DFT results

clean Mo(110) vs. amorphous SiO2 with 4.1 OH/nm², initial uptake of tricarbonyl(trimethylenemethane)ruthenium after the inhibitor acetylacetone (enol) (100 Pa; a full layer wherever it stays), precursor pressure of 10 Pa; transition-state theory on optB88-vdW//r2SCAN+rVV10 (no better than guessing on published processes) (remark: r2SCAN+rVV10 missed its lab check on sticking probabilities; first steps on ideal surfaces, not a film's selectivity; one patch of a glass that a learned potential made; the reference surface relaxed to a lower form; the slab has a lower form; this approach missed its lab check on selectivity; uptake on Mo(110) may be too high); log10 of the uptake rate on Mo(110) over that on SiO2 (150 °C): -27.5